With r²SCAN+U, we obtain for KCeIn2Br6 (space group #146) a volume per atom of 39.7 A^3/atom.

With r2SCAN meta-GGA, we obtain for Zr2In9 (space group #164) a volume per atom of 24.1 A^3/atom.

With r2SCAN meta-GGA, we obtain for CaIr2Ge2 (space group #129) a volume per atom of 18.0 A^3/atom.

Calculations on Zr3Ni8Al (space group #160) with r2SCAN meta-GGA yield a volume per atom of 13.3 A^3/atom.

Calculations on Na2Cr3Te2Se4 (space group #12) with r2SCAN meta-GGA yield a volume per atom of 23.6 A^3/atom.

Calculations on Sc2ZrAl2 (space group #63) with r2SCAN meta-GGA yield a volume per atom of 20.2 A^3/atom.

Calculations on Y2RhZn3 (space group #8) with r2SCAN meta-GGA yield a volume per atom of 19.2 A^3/atom.

Calculations on nickel(III) phosphate (NiPO4) (space group #5) with r²SCAN+U yield a volume per atom of 12.4 A^3/atom.

With r2SCAN meta-GGA, we obtain for SrIrAl9 (space group #194) a volume per atom of 18.6 A^3/atom.

Calculations on Ba2Ag5Au12 (space group #166) with r2SCAN meta-GGA yield a volume per atom of 20.4 A^3/atom.

Calculations on Cs2Rb2TeSe (space group #99) with r²SCAN+rVV10 yield a volume per atom of 49.6 A^3/atom.

With r2SCAN meta-GGA, we obtain for MoRhIr4 (space group #65) a volume per atom of 14.3 A^3/atom.